Calculated properties

According to HSEsol, substitutional lanthanum on the strontium site (LaSr) in monoclinic PtMg₁₁Sr (No. 12) (1 in 4) has a N(E) within ~0.4 eV of EF of 0.426 states/eV per atom.